hexagonal V2SiN2S2 (No. 187); PET-MAD-S 1.6 (machine-learned potential); E_form -1.00 eV/atom
trigonal BaVAsO6 (No. 149); GGA-PBEsol; E_form -2.20 eV/atom
Sc6RuTeSe (P-6); MS-B86bl; E_form -0.77 eV/atom
chalcopyrite CuGaS2 (I-42d); r2SCAN meta-GGA; E_form -0.72 eV/atom
orthorhombic LaPdZn2Si (No. 44); PET-OMat-S (machine-learned potential); E_form -0.62 eV/atom
orthorhombic V3Mo2Ru (No. 65); SG4 (remark: doubtful: it includes the strain energy of another functional's geometry); E_form -0.22 eV/atom
Ga5AlN3As3 (P31m); GGA-PBEsol; E_form -0.20 eV/atom
monoclinic PbMgAsO4Cl (No. 15); SCAN+rVV10 (remark: doubtful: it includes the strain energy of another functional's geometry); E_form -1.73 eV/atom
Ba2LaRuS5O (I4mm); SevenNet-l3i5 (machine-learned potential) (remark: not the ground state); E_form -1.45 eV/atom
monoclinic Pt2GaSi (No. 11); r2SCAN meta-GGA; E_form -0.75 eV/atom
orthorhombic AgNCO (No. 63); vdW-DF2; E_form 0.20 eV/atom
RhPt8Pd2 (C2/m); optPBE-vdW (remark: doubtful: it includes the strain energy of another functional's geometry); E_form 0.00 eV/atom
monoclinic Sr4SbBr5 (No. 12); r²SCAN+SOC (remark: doubtful: it includes the strain energy of another functional's geometry); E_form -2.23 eV/atom
tetragonal PdNiCu4 (No. 123); WC (remark: doubtful: it includes the strain energy of another functional's geometry); E_form -0.01 eV/atom
Cr2GaN (R3m); GAM (remark: doubtful: it includes the strain energy of another functional's geometry); E_form 0.02 eV/atom
orthorhombic SrZnGa2 (No. 63); r²SCAN+D3(BJ); E_form -0.38 eV/atom